Crystal & Case & Theory & Remark & Thermochemical reaction threshold ΔE(0 K) [eV] \\
\hline
gas-phase dissociative electron attachment e⁻ + GaF3(NCMe) → GaF2(NCMe) + F⁻ & NCMe: acetonitrile & r²SCAN-D4//ωB97X-D3(BJ) & not checked against measurements & 2.26 \\
gas-phase dissociative electron attachment e⁻ + Hf(NEt2) → Hf + NEt2⁻ & - & r²SCAN-D4//ωB97X-D3(BJ) & not checked against measurements; an atom's spin-orbit lowering may be too small & 3.20 \\
gas-phase electron-impact dissociative ionization CoCl2(AsH3) + e⁻ → Cl⁺ + CoCl(AsH3) + 2e⁻ & - & ωB97M-V//ωB97X-D3(BJ) & not checked against measurements & 16.51 \\
gas-phase dissociative ionization e⁻ + HfCl2(NMe2) → HfCl2 + NMe2⁺ + 2 e⁻ & - & r²SCAN-D4//ωB97X-D3(BJ) & not checked against measurements; a ground state's spin is unsure; the ion is taken intact, though it has a lower isomer & 12.77 \\